First-principles data

monoclinic ordered YTa0.5Nb0.5O4 (C2), neutral O vacancy (V_O) (site 4 of 4), simulation box of 24 atoms by PBE0@PBE -> calculated maximum bandgap in the neighbourhood of the Fermi energy 3.541 eV, calculated energy of the lowest unoccupied state relative to the highest occupied state 2.778 eV
orthorhombic Ag1 Co6 In4 Pd1 (Pmm2) by SevenNet-0 (machine-learned potential) -> atomic volume 17.0 A^3/atom
rhombohedral K1 Se2 Ti1 (R3m), (11-20) face, 3.7 Å thick by LDA (remark: doubtful: it includes the strain energy of another functional's geometry) -> specific surface energy 0.38 J/m²
W2MoTe3Se3, sheet by PBE+rVV10L (remark: doubtful) -> ionization potential 5.05 eV
orthorhombic Hg2 Te3 Zn1 (Imm2), (010) face, 13.8 Å thick by HSEsol -> calculated electronic band gap 1.13 eV
hexagonal BN (boron nitride) (P-6m2), two-dimensional crystal, N = 2 layers by revPBE (remark: doubtful: it includes the strain energy of another functional's geometry) -> cleavage energy Ecl -0.23 J/m²
B2PSb (P3m1), (11-20) surface, 6.9 Å film by PBE -> E_vac − E_CBM 4.29 eV
trigonal ordered Si0.5Ge0.25Sn0.25 (P3m1), (11-20) face, H-terminated 4.1 Å slab by r2SCAN -> ionization potential 5.64 eV
monoclinic ordered ZrAs1.5P0.5 (Pm) by r2SCAN -> density of states within about 0.4 eV of the Fermi energy 0.161 states/eV per atom
monoclinic La2 O6 Sc1 Y1 (Cm), (010) face, 7.5 Å thick by optB88-vdW -> ionization potential 4.35 eV
Nb6AlAu (Pm-3) by LDA -> highest zone-center phonon frequency of the computed cell 289.5 cm-1
CaSi2 (calcium disilicide), (11-20)-oriented film, t ≈ 12 Å, outermost Ca atoms replaced with La by PBEsol+D3(BJ) -> density of states within about 0.2 eV of the Fermi energy 0.291 states/eV per atom
orthorhombic ordered Hf0.5Ti0.5Si (Pmn21), (010) face, 6.6 Å thick by PBEsol -> mean nearest-neighbour (NN) spacing 2.465 Å, slab thickness d between the centres of the outermost atoms 5.021 Å, min. internuclear distance 2.389 Å
cubic Rb4 Se4 Ti1 (P-43m), neutral Rb vacancy (V_Rb), simulation box of 36 atoms by HSE06 -> calculated maximum bandgap in the neighbourhood of the Fermi energy 2.686 eV, calculated energy of the lowest unoccupied state relative to the highest occupied state 0.281 eV, net spin magnetic moment per cell 1 μ_B, maximum spin magnetic moment on a single atom 0.269 μ_B
SnCuO2, Ga substituting for Sn in a sheet, 25% Ga by PBE (remark: doubtful) -> work function φ 4.40 eV
orthorhombic CaSb2 (calcium diantimonide) (Cmcm), (100) face, 4.6 Å thick by PBEsol (remark: doubtful: the gap is so narrow that the bands may be crossed or inverted) -> calculated lowest direct band-gap energy E_dir 0.268 eV
tetragonal Hf1 O8 Si2 Sn1 (I-4m2) by PBE -> atomic volume 11.0 A^3/atom
tetragonal ordered W0.5Mo0.5GeSi (P4mm), (110) face, 7.0 Å thick by PBEsol (remark: doubtful: it includes the strain energy of another functional's geometry) -> specific surface energy 2.24 J/m²
BaSr3Si4N8 (Cm) by PET-MAD-S 1.6 (machine-learned potential) -> formation energy per atom -1.41 eV/atom
rhombohedral La1 Ni2 Si1 (R-3m), (11-20) face, 6.0 Å thick by PBEsol -> mean nearest-neighbour (NN) spacing 2.425 Å, slab thickness d between the centres of the outermost atoms 4.187 Å, min. internuclear distance 2.268 Å
CaMnFeAs2 (I-4m2), (100) surface, 3.8 Å film by LDA -> work function φ 4.45 eV
SnGe5Si2 (R3m), neutral Ge vacancy (site 4 of 5), 32-atom cell, from the pure elements by PBE -> ΔEf 2.38 eV
rhombohedral Ce2 Ir9 La1 (R3m) by SCAN (remark: doubtful: it includes the strain energy of another functional's geometry) -> formation energy referenced to the R-3m phases of LaIr3 and CeIr3 8.994 meV atom⁻¹
monoclinic Hf1 Mg1 O7 Si2 (C2), Al-on-Mg substitution (Al_Mg), 1 in every 4 substituted by r2SCAN (remark: doubtful: it includes the strain energy of another functional's geometry) -> substitution energy 3.04 eV
monoclinic As1 B6 P5 (Cm), neutral P vacancy (V_P) (site 4 of 5), simulation box of 36 atoms by WC -> calculated maximum bandgap in the neighbourhood of the Fermi energy 0.790 eV, calculated energy of the lowest unoccupied state relative to the highest occupied state 0.000 eV
ZnSiP2 (R3m) by PET-OMat-S (machine-learned potential) -> atomic volume 19.6 A^3/atom
orthorhombic Al6 Nb1 W1 (Cmmm), Sn-on-Al substitution (Sn_Al) (site 1 of 3), 1 in every 24 substituted by rev-vdW-DF2 (remark: doubtful: it includes the strain energy of another functional's geometry) -> substitution energy 2.15 eV
hexagonal H1 I1 Ni1 (P63/mmc), (11-20) face, 6.6 Å thick by vdW-DF -> work function φ 5.04 eV
FeAsS (P21/c) by r2SCAN (remark: doubtful: it includes the strain energy of another functional's geometry) -> formation energy per atom -0.37 eV/atom
wurtzite CdS (P63mc), (11-20) surface, 4.2 Å film by HSE06@PBE -> calculated electronic band gap 3.23 eV [experimental value: bulk CdS (P63mc): band gap 2.4 eV (bulk)]
orthorhombic Co1 Ni1 Pt2 (Cmmm) by PBEsol -> density of states within about 0.4 eV of the Fermi energy 1.291 states/eV per atom, spin polarization near EF -46.21 %, maximum spin magnetic moment on a single atom 1.915 μ_B
3C-SiC (F-43m), (110) surface, 7.7 Å film, hydrogen-capped by PBEsol -> ionization potential 5.10 eV